Calculations on rhombohedral SnNa2GeCl6 [R3] (-0.5% uniaxial strain along [1-100]) with PBEsol+D3(BJ) yield a theoretical bandgap of 3.62 eV. Calculations on triclinic SnCd2GeBr8 [P-1] with LC-ωPBE (remark: doubtful: the step to a band edge, which was taken from another method's bands, may not hold here) yield a theoretical bandgap of 7.59 eV. With r2SCAN-L, we obtain for orthorhombic Sn3SiGe4 [Amm2] (-0.5% biaxial strain in the (100) plane) a theoretical bandgap of 0.00 eV. With HSEsol, we obtain for rhombohedral NiBa3O4 [R-3c] (-1.2% uniaxial strain along [11-20]) a theoretical bandgap of 3.37 eV. Calculations on tetragonal Hg2MgTe3 [I-4m2] with HISS yield a theoretical bandgap of 1.16 eV. With HSE12, we obtain for rhombohedral YHBrI [R3m] a theoretical bandgap of 4.28 eV. With HSE12, we obtain for monoclinic Ti2WC3 [Cm] (on the lattice of WMo2C3) a theoretical bandgap of 0.00 eV. With r2SCAN+D3(BJ), we obtain for triclinic TiHf2Se3S3 [P1] (at 4.5 GPa) (remark: doubtful: the gap is so narrow that the bands may be crossed or inverted) a theoretical bandgap of 0.08 eV. With HSE06, we obtain for rhombohedral Ga3In2P3As2 [R3m] (+1% biaxial strain in the (11-20) plane) a theoretical bandgap of 0.78 eV. Calculations on orthorhombic Au4RbKCs2Se4 [Imm2] (+1% uniaxial strain along [100]) with HISS yield a theoretical bandgap of 2.87 eV. With HSE06, we obtain for TaTi2C [P63/mmc] a theoretical bandgap of 0.00 eV. Calculations on orthorhombic MoNb2Ta [Immm] (on the lattice of HfNb2Mo) with PBEsol yield a theoretical bandgap of 0.00 eV.